Within GGA-PBEsol, BaMgOPo (P63mc) (remark: doubtful: two programs disagree under PBEsol) is found to have a Δn (n_e − n_o) of -0.248.

Within GGA-PBEsol, Sr3Sc2O5Se (P4/mmm) (remark: doubtful: two programs disagree under PBEsol) is found to have a Δn (n_e − n_o) of -0.012.